At the r²SCAN+rVV10 level, the reaction Si-CH3 + H2S → Si-SH + CH4 of one molecule with one Si-CH3 bond in organosilicate glass (SiCOH) with CH3/Si = 2/3 (Si27C18O45H54 model) (at one 1.83 Å bond picked as typical, with the attacked Si bonded to 3 O and 1 C, and the leaving C to 3 H and 1 Si at angles of 109°, 110° and 113° to the bond, in the product) (remark: the glass is a bond-switching model) shows a Si–S distance (attacked atom to the molecule's S) of 2.10 Å.